DFT results

crystal	symmetry	case	functional	remark	result
amorphous Ga-Zn oxide (Ga:Zn = 2:1)	-	O atom (bonded to 3 Ga; 2.46 Å from the defect) at an O vacancy (charge 0; the missing O was bonded to 2 Ga and 1 Zn; nearest metals Zn at 1.5 Å, Ga at 1.6 Å, Ga at 1.8 Å, Ga at 3.1 Å and Ga at 3.3 Å)	DFT-r2SCAN	such values missed their lab check; a learned potential made the glass	¹⁷O C_Q -2.75 MHz; asymmetry parameter of the nuclear quadrupole interaction 0.68
wurtzite GaN	P63mc	F on N's site next to Fe on Ga's site, charge +1, spin 2, about Cs symmetry, nucleus: F with 3 Ga at 2.09 to 2.14 Å, part of the defect, 2.68 Å from the atom with the most spin	PBEsol on HSE06 geometries	in a test radical the isotropic part was over 25% off the all-electron value	a_iso(¹⁹F) -58.4 MHz; axial component b of the fluorine-19 hyperfine interaction (A∥ = a_iso + 2b) 2.54 MHz
amorphous gallium-zinc oxide (5:1 Ga:Zn)	-	O atom (bonded to 3 Ga at 1.83 to 1.90 Å), sample 8, generated by quenching, no defect introduced	LAK on r²SCAN geometries	such values missed their lab check; a learned potential made the glass	¹⁷O C_Q 4.04 MHz
Si(100)-(2×1), with one F on each dimer atom	-	F atom (in C4F5; bonded to C; F-C 1.31 Å; one of 4 alike) of reacted hexafluorobutadiene (split into C4F5 (on Si) and F (on Si)), coverage 0.85 per nm²	r²SCAN on r²SCAN+rVV10 geometries	other products may be lower	atoms-in-molecules (AIM) charge on F in the ground state -0.65 e; F Bader charge (core-hole state, incl. hole charge) 0.07 e; increase in the adsorbate's Bader electron population with the core hole (an overestimate of the charge transfer) 0.15; initial-state F 1s CLS range over like atoms (max − min) 0.70 eV